First-principles data

Calculations on SrPb<sub>2</sub>O<sub>2</sub>I<sub>2</sub> (space group No. 12) with DD-r²SCANH+SOC yield a calculated E<sub>g</sub> (direct) of 3.775 eV. With M11, we obtain for MgZn2WN4 (space group I-42m) a calculated E<sub>g</sub> (direct) of 8.926 eV.